Computed values

We ran r²SCAN on Ca3Ga [Pnma] and found that its mean atomic volume is 33 Å3/atom. When Ti2TaB6 [P6/mmm] is calculated with r²SCAN, the mean atomic volume is 9 Å3/atom. We ran r²SCAN on NdAlF6 [R-3] and found that its mean atomic volume is 15 Å3/atom. When Y5TaWO12 [C2] is calculated with HSE, the mean atomic volume is 13 Å3/atom. We ran r²SCAN on CaYSi2Te6 [R3] and found that its mean atomic volume is 34 Å3/atom. When Na23In(CN2)12 [Cm] is calculated with r²SCAN, the mean atomic volume is 13 Å3/atom. When GdIn6GaSe20 [P2] is calculated with r²SCAN+rVV10, the mean atomic volume is 28 Å3/atom. We ran r²SCAN on YHfN [R-3m] and found that its mean atomic volume is 18 Å3/atom. We ran GGA-PBEsol on LuIr2B2 [I4/mmm] and found that its mean atomic volume is 13 Å3/atom. We ran r²SCANh on CaLaO2 [R-3m] and found that its mean atomic volume is 15 Å3/atom. When La3Y2Ga3O12 [Ia-3d] is calculated with r²SCAN, the mean atomic volume is 14 Å3/atom. We ran r²SCAN on MgGaF5 [C2/c] and found that its mean atomic volume is 12 Å3/atom.